First-principles data

Q: What does HSE give for NaAlSi3O8 (space group P-1)?
A: The net magnetic moment μ is 0.00 μ_B/atom.

Q: What does r2SCAN with independent particles and HSE06's gap, where absorption reaches 1 per μm give for TaNbO5 (space group I4/mmm) (remark: by direct transitions alone, 1.59 eV above the indirect gap)?
A: The threshold energy hν for an absorption coefficient of 1 per micron is 4.24 eV.

Task: estimate the PBEsol, harmonic result for YMgZn2 (space group Fm-3m).
Answer: lowest zone-centre optic phonon wavenumber calculated with PBEsol (negative when imaginary) 122 cm⁻¹, highest Γ-point phonon frequency without LO-TO splitting (PBEsol) 225 cm⁻¹, minimum phonon wavenumber over wave vectors that double the unit cell (DFT-PBEsol, negative when imaginary) 61 cm⁻¹, GGA-PBEsol frequency of the leading phonon instability (negative, 0 if absent) 0 cm⁻¹, highest phonon frequency calculated with PBEsol 240 cm⁻¹ and average phonon frequency (PBEsol) 150 cm⁻¹

Q: What does Boltzmann equation in r2SCAN give for ZnBr$_2$ (space group #152) (temperature: 300)?
A: The orientationally averaged κ$_{lat}$ at 300 K from r2SCAN is 0.37 W/mK.

Q: What does r²SCAN give for BaFe$_2$Al$_6$Si$_3$ (space group #191)?
A: The net magnetic moment μ is 0.00 μ_B/atom.

Q: What does r²SCAN give for PrInSn$_2$ (space group #123) (remark: 4f levels left out)?
A: The calculated band gap is 0.00 eV.

Q: What does r2SCAN, from the optical spectrum give for CaNiGaGe (space group #63)?
A: The ħω_p (Drude) is 4.97 eV.

Q: What does r2SCAN+rVV10 give for La$_6$ThIn (space group #225)?
A: The enthalpy of formation is -0.14 eV per atom.

Q: What does r2SCAN+rVV10 give for NiSi$_3$P$_4$ (space group #215)?
A: The enthalpy of formation is -0.28 eV per atom.

Q: What does GGA-PBEsol give for ScZr (space group Pmmn)?
A: The isochoric thermal pressure coefficient γ$_V$ at 300 K calculated with PBEsol is 1.55 MPa/K.

Q: What does r²SCAN give for CaScO2 (space group I41/amd)?
A: The crystal density is 3.99 g/cm3, the E$_{compound}$ − E$_{competing}$ phases is 132 meV/atom, the cohesive energy E$_c$ is 6.05 eV per atom and the N(E$_F$) is 0.35 per eV per atom.

Task: estimate the r²SCAN result for Ra$_2$LuSbO$_6$ (space group #225).
Answer: mean atomic volume 15.1 Å³ per atom

Q: What does HSE give for InCl (space group #63)?
A: The calculated direct gap E$_g$^dir is 1.76 eV.

Task: estimate the HSE result for CaGaSiN3 (space group Cc).
Answer: calculated band gap 4.81 eV

Task: estimate the r²SCAN result for Ca3BN3 (space group P4/mmm).
Answer: net magnetic moment μ 0.00 μ_B/atom

Task: estimate the HSE result for In$_3$SnPSe$_3$ (space group #156).
Answer: calculated band gap 0.84 eV

Task: estimate the r2SCAN+rVV10 with independent particles and HSE06's gap, where absorption reaches 1 per μm result for NbOCl2 (space group C2) (remark: by direct transitions alone, 0.20 eV above the indirect gap).
Answer: threshold energy hν for an absorption coefficient of 1 per micron 2.05 eV

Task: estimate the r2SCAN with spin-orbit coupling result for half-Heusler LiZnSb.
Answer: overall uniaxial spin fraction at the conduction band minimum in r²SCAN 33 % and valence-band-edge valley splitting calculated with r²SCAN 0.000 meV

Task: estimate the r2SCAN, averaged at 300 K result for GeSi (space group #186).
Answer: avg. m$_h$* 0.41 m_e

Q: What does GGA-PBEsol give for NaPtB (space group #187) (wavelength: 633, thickness: 10)?
A: The plasma energy (minimum over polarisation directions) is 3.34 eV, the second-largest principal plasma energy ħω_p as a fraction of the largest is 1, the optical transmission window width above the lowest-energy plasmon is 0.00 eV, the spectral reflectance at 633 nm is 56 %, the Q$_{LSP}$ (−ε′/ε″) at 633 nm is 1.74 and the perceptual lightness L* is 62.

Q: What does GGA-PBEsol give for Li2PtSn (space group F-43m) (wavelength: 633, thickness: 10)?
A: The b* is 45, the chroma C* is 45, the flat-surface solar absorptance is 25 %, the light transmittance τ$_v$ of a layer of thickness 10 nm under daylight illumination is 68 %, the hyperbolic window width ΔE is 0.00 eV and the reflectance contrast between polarisations at 633 nm is 0 points.

Task: estimate the r²SCAN result for BaPt3Al2 (space group P6/mmm).
Answer: net magnetic moment μ 0.00 μ_B/atom

Task: estimate the derived from perturbation theory for the dielectric response (r2SCAN) result for InTeI (space group #59).
Answer: maximum principal refractive index n$_{max}$ 3.22 and average Born effective charge of In 3.90 e

Q: What does HSE06+D3 give for PTeI (space group #160)?
A: The static ε$_r$ is 53.7.